Calculated properties

bare monoclinic HfO2(001), surface Hf atom (bonded to 6 O, and to Cl of the adsorbate; 1.1 Å below the adsorbate-free surface's top heavy atom) beside intact adsorbed TiCl4, coverage 0.95 per nm²; r2SCAN on r2SCAN+rVV10 geometries (remark: the surface is metastable, as it has a lower form; at best metastable, as a reacted form is lower); Bader charge of Hf (ground state): 2.62 e; Bader charge of Hf (with the core hole, counting its charge): 2.74 e